[PBEsol on HSE06 geometries] alpha-quartz silica, C_Si-Sn_Si, charge +1, spin 1/2, about C1 symmetry, nucleus: O with 1 Si at 1.67 Å, with the most spin: ¹⁷O hyperfine coupling (Axx + Ayy + Azz)/3 = -22.2 MHz, axial component of the ¹⁷O hyperfine tensor, (A∥ − A_iso)/2 = -119 MHz, ¹⁷O NQCC = -13.7 MHz, net spin within the atom's Voronoi cell = 0.824 electrons
[LC-ωPBE-D3(BJ)/SMD//B3LYP-D4] the aqueous oxidation of the Ge-Si bond of GeH2(SiH3)-SiH3 (a cluster model of SiGe) by HO2⁻, 6 further explicit waters, etchant at 1 mol/L, multistep oxidation (remark: this method missed its lab check): ΔGRC relative to isolated reactants (T = 25 °C) = 15.6 kJ mol⁻¹, ΔG of TS1 for Si-O bond formation at 25 °C with respect to the separate reactants = 38.4 kJ mol⁻¹, G(intermediate) − G(separated reactants) with the bond still intact at 25 °C = 31.5 kJ mol⁻¹, Gibbs energy of the second transition state relative to the separated reactants (Ge-O forms, Ge-Si breaks, O-O breaks and H transfer, 25 °C) = 81.1 kJ/mol, G_rel of the product complex (25 °C, reference: infinitely separated reactants) = -404.6 kJ mol⁻¹
[scalar-relativistic CCSD(T)] free pair of neutral magnesium and zinc atoms, lowest state found, E(AB) − E(A) − E(B) (remark: not checked against measurements): V(r = 1.8 Å) = 4.308 eV, V(r = 2 Å) = 2.390 eV, V(r = 2.2 Å) = 1.306 eV, V(r = 2.4 Å) = 0.703 eV, V(r = 2.6 Å) = 0.372 eV, V(r = 2.8 Å) = 0.193 eV
[PBEsol ΔSCF on r2SCAN geometries] m-ZrO2(010) with TiN(001) top and bottom electrodes and 5.5 additional O atoms per nm², O atom (bonded to 1 Al at 2.00 Å and 5 Ti at 2.23 to 2.38 Å; bonded to the added Al; in the electrode's outer plane) at Al on N's site (2.0 Å into the monoclinic ZrO2(010) from the electrode's outer plane) in a stack (remark: atoms' shifts narrowly missed their lab check; one small model of the interface; includes a wider rearrangement of the stack; atoms move off their sites; the oxide's binding energies are probably too high): O 1s core-electron binding energy (CEBE) from the Fermi level, with one-line calibration to experiment = 530.94 eV
[PBE0-D3(BJ)//ωB97X-D3(BJ)] gas-phase dissociation Cu(nacnac)(PH3) → Cu(nacnac) + PH3, nacnac: N,N'-dimethyl-2,4-pentanediiminato (remark: not checked against measurements): bond dissociation energy D_0 = 1.15 eV
[HSE06 on r2SCAN geometries] amorphous multicomponent oxide with In, Ga and Zn cations in a mole ratio of 2:1:1, In atom (with a share of the trapped electrons; neighbours O at 2.08, 2.11, 2.21 and 2.27 Å; nearest metal In at 3.03 Å; 2.26 Å from the defect) at an O vacancy holding one H (charge -1; as H on metal; the missing O was bonded to 2 In and 1 Ga; nearest metals In at 1.9 Å, Ga at 2.1 Å, In at 2.3 Å, Zn at 2.7 Å and Zn at 3.2 Å) (remark: such values missed their lab check, which had only other elements; a learned potential made the glass; it may ionize in a larger cell; metals trap two of the electrons, and in HSE06 such forms are almost never as stable as charge +1): quadrupole coupling constant C_Q of ¹¹⁵In = 215 MHz, EFG asymmetry parameter η = 0.13
[ωB97M-V/SMD//B3LYP-D4 with 12 explicit outer waters] dissociation equilibrium [Ce(C6H5O2)(H2O)7]²⁺ ⇄ H⁺ + [Ce(C6H4O2)(H2O)6]⁺ + H2O in aqueous medium, ligand, in any protonation state: catecholate (remark: this method missed its lab check; the method's mean absolute error on like measurements is 1.6 log units): pKa (25 °C) = 7.1, ΔG° of reaction at 25 °C = 40.3 kJ mol⁻¹
[PBEsol + Landauer transport] (11-25)[1-100] symmetric tilt grain boundary of hcp Re (remark: the same calculation in r2SCAN missed its lab check): RA = 0.967 fΩ m², mean electron reflection probability = 57.6 %, ballistic Landauer conductance per unit area = 0.5960 ×10¹⁵ S/m²
[rev-vdW-DF2] solid SiCl4, molecular crystal, space group P21/c, 4 formula units per primitive cell, hypothetical packing copied from the Ge analogue (remark: this method missed its lab check on differences between like compounds): vibrational zero-point energy of the vapour relative to the solid = -1.7 kJ mol⁻¹
[ωB97M-V/SMD//B3LYP-D4] intermediate in the aqueous cleavage of the Si-C bond of Si(OH)3-CH2SiH3 (a cluster model of SiC or SiCO) by HF, no further explicit waters, etchant at 1 mol/L, associative path; at this point: adduct: Wiberg bond order between the central Si and the leaving C = 0.76, IAO charge on the central Si atom = 1.85 e, leaving C atom charge (IAO) = -1.13 e, Wiberg index of the Si–F bond just formed = 0.48
[LAK on r2SCAN geometries] glassy Ga2O3, Ga atom (bonded to 5 O; 2.51 Å from the defect) at interstitial H (charge -1; as a hydroxyl; nearest metals Ga at 2.5 Å, Ga at 2.5 Å, Ga at 2.8 Å, Ga at 3.0 Å and Ga at 3.0 Å) (remark: such values missed their lab check; a learned potential made the glass; metals trap two of the electrons, and in HSE06 such forms are almost never as stable as charge +1; includes a lasting rearrangement of the glass): C_Q(⁷¹Ga) = -19.5 MHz
[HSE06] baddeleyite-type hafnium oxide, S–vacancy pair moving on the O sublattice, path: the lowest for long-range travel within one plane, charge +2 (remark: a rival form or path lies close; not checked against measurements): ΔVm (> 0 if the migration barrier rises under compression) = 4.6 Å³, strain derivative of the migration barrier for biaxial strain in the (001) plane (tensile positive) = -17 meV/%, strain coefficient of the migration energy under uniaxial tension along [100] = 29 meV/%